CH₃CH(CH₃)OH_ads on cobalt (0001) by detailed balance with unit sticking on r2SCAN+rVV10//rev-vdW-DF2 (remark: the same calculation in rev-vdW-DF2 missed its lab check on binding energies) → log10(k_d/s⁻¹) for desorption at 200 °C 8.1, log10(k_d/s⁻¹) for desorption at 300 °C 9.5, log10(k_d/s⁻¹) for desorption at 400 °C 10.4
zinc-blende GaAs [F-43m], interstitial P, charge +1, no free-carrier scattering, 1e20 defects/cm³ by HSE06 (partly with r2SCAN force constants) + T-matrix and Boltzmann transport (remark: the same calculation in r2SCAN missed its lab check on dopants that give free carriers; the defect's scattering is probably a little low; from a small supercell, whose images affect the defect strongly) → mode-averaged phonon-defect scattering rate at 0.5 THz with only the interatomic force constants (IFCs) perturbed 0.39 ns⁻¹, mode-averaged phonon-defect scattering rate at 1 THz with only the interatomic force constants (IFCs) perturbed 16 ns⁻¹, mode-averaged phonon-defect scattering rate at 1.5 THz with only the interatomic force constants (IFCs) perturbed 99 ns⁻¹, mode-averaged phonon-defect scattering rate at 2 THz with only the interatomic force constants (IFCs) perturbed 74 ns⁻¹, mode-averaged phonon-defect scattering rate at 3 THz with only the interatomic force constants (IFCs) perturbed 67 ns⁻¹, mode-averaged phonon-defect scattering rate at 4 THz with only the interatomic force constants (IFCs) perturbed 21 ns⁻¹
a Si dangling bond (backed by three Si) with added H near the interface of Al2O3 on Si(001), 0.9 Å into the Si from interface 1, the upper (001) face of Si against Al2O3 by HSE06 hybrid DFT (remark: one site in one model; a lower structure may be missing; this method missed its lab check) → energy released on binding a free H atom, with the defect in charge state 0 both before and after 3.15 eV, binding energy E_b with respect to a free H atom (E_F at the Si VBM, E_b > 0 if bound) 3.10 eV, binding energy relative to an isolated H atom with the Fermi level at Si midgap (positive = bound) 3.15 eV, BE relative to gas-phase atomic H (E_C − E_F = 0 in Si, positive = favorable binding) 2.62 eV
InGaZnO₄ [P2/m], (N_{O} + Si_{Ga}) complex, row-wise ordering of Ga and Zn, pseudo-C1 defect with charge q = +1 and electron spin S = 1/2, O lattice site with a coordination shell of 2 Ga and 2 Zn at ⟨d⟩ = 2.03 Å by PBEsol on HSE06 geometries → N↑ − N↓ summed over all Ga atoms 0.00 electrons, N↑ − N↓ summed over all In atoms 0.00 electrons, N↑ − N↓ summed over all N atoms 0.70 electrons, N↑ − N↓ summed over all O atoms 0.27 electrons, N↑ − N↓ summed over all Si atoms 0.00 electrons, N↑ − N↓ summed over all Zn atoms 0.04 electrons
clean (110) facet of Mo, bis(cyclopentadienyl)dihydridomolybdenum adsorbed on a full inhibitor layer of aniline (bound by aniline → C6H6N* + ½ H2; 2.6 per nm²), slab cell with a surface area of 1.54 nm² by transition-state theory on r2SCAN+rVV10 (remark: not checked against measurements; with estimated vibrations) → activation energy of non-dissociative desorption at 250 °C (Arrhenius) 0.66 eV, log10 of the pre-exponential for desorption of the adsorbed molecule without reaction, in s⁻¹, at 250 °C 17.0, decadic logarithm of the molecular desorption rate constant in s⁻¹ at 150 °C 9.1, decadic logarithm of the molecular desorption rate constant in s⁻¹ at 250 °C 10.7, decadic logarithm of the molecular desorption rate constant in s⁻¹ at 350 °C 11.7
amorphous Ga-Zn oxide (Ga:Zn = 1:2), O vacancy (charge +1; the missing O was bonded to 1 Ga and 2 Zn; nearest metals Ga at 1.7 Å, Zn at 1.9 Å, Zn at 2.3 Å, Ga at 3.0 Å and Ga at 3.5 Å) by r2SCAN meta-GGA (remark: not checked against measurements; a learned potential made the glass; this form is never the stable one in HSE06) → rms width of the whole ESR spectrum from In, Ga and H hyperfine coupling 80.8 mT, square root of the second central moment of the full EPR spectrum due to In, Ga and H hyperfine interactions without the nucleus contributing most 1.8 mT, spin participation number divided by the number of atoms in the cell (N ≈ 160) 0.046
SiCl₃I adsorbed on Si-terminated MnP-type RhSi(011) (axes b < a < c) by detailed balance with unit sticking on rev-vdW-DF2 (remark: this method missed its lab check on binding energies) → log10(k_d/s⁻¹) for desorption at 200 °C 10.1, log10(k_d/s⁻¹) for desorption at 300 °C 11.1, log10(k_d/s⁻¹) for desorption at 400 °C 11.8
interstitial Ni inside the layer in free-standing monolayer 2H-WSe2 by r2SCAN+rVV10 (remark: the same atoms are lower as another defect; not checked against measurements) → binding energy of the free neutral atom to the sheet (positive if bound) 2.47 eV
the gas-phase dissociative electron attachment e⁻ + TeBr4 → TeBr3⁻ + Br by ωB97M-V//ωB97X-D3(BJ) (remark: not checked against measurements) → thermochemical onset at 0 K -2.13 eV
*CH₃CH₂CH₂ → *CH₃CHCH₂ + *H on theta-CuAl₂(001) (Al-terminated) by harmonic transition-state theory on rev-vdW-DF2 (remark: this method missed its lab check on barriers) → log₁₀ of the forward rate constant k_f (s⁻¹) at 200 °C 2.8, log₁₀ of the forward rate constant k_f (s⁻¹) at 300 °C 4.6, log₁₀ of the forward rate constant k_f (s⁻¹) at 400 °C 5.8, lg(k_rev/s⁻¹) at 300 °C, site-normalised, unit coverages 6.0
tetragonal (P42/nmc) Hf0.5Zr0.5O2 with Ge on 6.25% of the cation sites, clamped to the polar phase's (001) plane at +2% biaxial strain, in its own lowest orientation, one quasi-random Hf15Zr15Ge2O64 cell by r2SCAN+rVV10 (remark: the tetragonal cell is distorted, and is tetragonal only on average) → Bader charge of Ge (average) 2.50 e, Bader charge of Hf (average) 2.73 e, Bader charge of Zr (average) 2.69 e, Bader charge of O (average) -1.35 e
Si₂₇C₁₈O₄₅H₅₄ supercell representing low-k OSG (SiCOH) with 2 terminal methyls per 3 Si, reaction Si-O + HBr → Si-Br + H-O of one molecule with one Si-O bond, at one 1.64 Å bond picked for a low product, with the attacked Si bonded to 3 O and 1 C, and the leaving O to 2 Si at an angle of 134° to the bond, in the product by r2SCAN+rVV10 (remark: the glass is a bond-switching model) → Bader charge on Si at the site of attack 3.02 e, partial charge (Bader) on the leaving O -1.46 e, net Bader charge on the reacting molecule's Br -0.71 e, Bader effective charge of the H atom that undergoes transfer 0.64 e
(0001) face of beta-Si₃N₄ bearing 6.0 NH₂ and 6.0 NH species per square nanometre, C atom (in C13H17HfO; bonded to 3 H and O) of the adsorbed product of the step N-H* + Hf(MeCp)2Me(OMe) → N-Hf(MeCp)2(OMe)* + CH4, adsorbed at a surface density of 0.67 × 10¹⁴ per cm² by r2SCAN+rVV10 (remark: the product may have lower forms) → distance from C to its nearest bonded H neighbour 1.09 angstrom, longest C–H bond 1.10 angstrom, bond length d(C-O) 1.40 angstrom, z coordinate relative to the highest non-hydrogen atom of the slab without adsorbate 2.9 angstrom
aqueous conversion of [In(C7H3NO4)(H2O)4]⁺ (pentagonal bipyramidal, singlet, ligand bound by 2 carboxyl O and 1 ring N) to [In(C7H3NO4)(H2O)3]⁺ (octahedral, singlet, ligand bound by 2 carboxyl O and 1 ring N), balanced by liquid water; ligand, in any protonation state: dipicolinate by LC-ωPBE-D3(BJ)/SMD//B3LYP-D4 with no outer waters (remark: not checked against measurements) → change in standard Gibbs free energy at 25 °C 5.1 kJ/mol
Ir [Fm3̄m], Sᵢ, lowest-energy site, S coordinated by 6 Ir, relative to gas-phase S₂ by r2SCAN+rVV10 on rescaled r2SCAN geometries (remark: not checked against measurements; the small cell strains the interstitial, raising its energy) → heat of solution without zero-point correction 4.37 eV, heat of solution with the ZPE correction calculated in r2SCAN 4.44 eV
CdTe [F-43m], intrinsic stacking fault on (111), with 10×10²⁰ free holes per cm³ by HSE06 on r2SCAN geometries (remark: not checked against measurements; the cell has little or no gap) → planar fault energy 10.0 mJ/m²